Computed values

crystal; symmetry; case; method; remark; result; observed
ScGe2SbTe5; P3m1; -; LDA; -; hole mass (harmonic mean over directions) 0.193 m_e; -
Cs4Cu6Te5; P31m; biaxially strained by +2.4% in the (11-20) plane, cell otherwise fixed; PBE; doubtful; hole mass (harmonic mean over directions) 2.034 m_e; -
GeSi7C8; R3m; -3% strain along [0001], no Poisson relaxation; PBE; -; "hole mass (harmonic mean over directions) 0.594 m_e; energy relative to the unstrained cell 16.36 meV/atom; uniaxial stress, positive in tension -16.55 GPa"; -
BaPbHf2O6; P4/mmm; +5.4% [100]/[001] shear strain; r2SCAN; doubtful; hole mass (harmonic mean over directions) 1.508 m_e; -
Ba2TiSnO6; P4/mmm; biaxially strained by -2.4% in the (100) plane, cell otherwise fixed; r2SCAN; doubtful; hole mass (harmonic mean over directions) 1.231 m_e; -
Ge3Sn3N8; R-3m; -; rSCAN; -; hole mass (harmonic mean over directions) 0.702 m_e; -
Ge3Si7; Cm; +2.4% strain applied along the [100] axis; PBE; -; "hole mass (harmonic mean over directions) 0.174 m_e; energy relative to the unstrained cell 5.520 meV/atom; uniaxial stress, positive in tension 3.446 GPa"; -
GeBi2S2Te2; R3m; -; vdW-DF-cx; -; hole mass (harmonic mean over directions) 0.431 m_e; -
Ge2SSe3; C2; -; PBE; doubtful; hole mass (harmonic mean over directions) 0.539 m_e; -
Mg2CdZn5O8; Cm; -; PBEsol; -; hole mass (harmonic mean over directions) 0.689 m_e; -
Ga3AlP4; Amm2; -; PBEsol; -; hole mass (harmonic mean over directions) 0.235 m_e; -
ZnSnO2; P4mm; -; PBE; doubtful; hole mass (harmonic mean over directions) 1.022 m_e; -
SnZnSSe; R3m; -; LDA; doubtful: the gap is so narrow that the bands may be inverted; hole mass (harmonic mean over directions) 0.167 m_e; -
Cd4Zn4Te7Se; P3m1; -; RPBE; -; hole mass (harmonic mean over directions) 0.249 m_e; -
HfSiC2; P63mc; -; PBEsol; -; "hole mass (harmonic mean over directions) 0.382 m_e; shear modulus (Hill average) 56.28 GPa; Young's modulus (Hill average) 152.4 GPa; elastic constant C11 291.5 GPa; elastic constant C12 101.9 GPa"; -
In2AlN3; Cmc21; biaxially strained by -2.4% in the (100) plane, cell otherwise fixed; revPBE+D3(BJ); -; "hole mass (harmonic mean over directions) 0.438 m_e; energy relative to the unstrained cell 17.31 meV/atom; mean in-plane stress, positive in tension -8.786 GPa"; -
YAl3InN5; Imm2; -; PBEsol; -; hole mass (harmonic mean over directions) 0.467 m_e; -
Si2C3; I-4m2; -; LAK; -; hole mass (harmonic mean over directions) 0.568 m_e; -
Ta2O5; Cm; +4.5% strain along [001], no Poisson relaxation; PBE; -; "hole mass (harmonic mean over directions) 2.450 m_e; energy relative to the unstrained cell 23.31 meV/atom; uniaxial stress, positive in tension 11.79 GPa"; -
InAl4GaN6; P3m1; (10-10) in-plane biaxial strain of +3%; LDA; -; "hole mass (harmonic mean over directions) 0.704 m_e; energy relative to the unstrained cell 23.07 meV/atom; mean in-plane stress, positive in tension 10.86 GPa"; -
TiO2; P6222; -; PBEsol; doubtful; hole mass (harmonic mean over directions) 1.691 m_e; TiO2 (anatase, I41/amd): hole mass = 0.8 m_e
SrPbTi2O6; Fm-3m; -; PBE; doubtful; hole mass (harmonic mean over directions) 1.019 m_e; -
W3MoS7Se; P3m1; -; PBE+D3(BJ); -; hole mass (harmonic mean over directions) 0.847 m_e; -
YBi2O4Cl; P4/mmm; +2.25% uniaxial strain along [001]; PBE; doubtful; hole mass (harmonic mean over directions) 1.048 m_e; -
La5YO9; R3; +3.6% biaxial strain in the (0001) plane; r2SCAN; -; hole mass (harmonic mean over directions) 2.056 m_e; -
SrAl2HfO6; I-42m; fixed BaAl2HfO6 cell; r2SCAN; -; hole mass (harmonic mean over directions) 1.046 m_e; -
Sc2InAl3Mg3O12; Cm; -; PBEsol; doubtful; hole mass (harmonic mean over directions) 2.390 m_e; -
TaNbO5; Pmn21; biaxially strained by +3% in the (001) plane, cell otherwise fixed; LDA; -; "hole mass (harmonic mean over directions) 2.239 m_e; mean in-plane stress, positive in tension 10.96 GPa"; -
Cs3TiF7; P4/mbm; (001) in-plane biaxial strain of +2.4%; BLYP; doubtful; hole mass (harmonic mean over directions) 3.233 m_e; -
MgGeO2; P4mm; -; rev-vdW-DF2; -; hole mass (harmonic mean over directions) 1.691 m_e; -
MnMg2S3; I-4m2; -; PBE; doubtful; hole mass (harmonic mean over directions) 2.107 m_e; -
CsRbCd2F6; Fm-3m; -1% strain applied along the [111] axis; RPBE; doubtful; hole mass (harmonic mean over directions) 1.006 m_e; -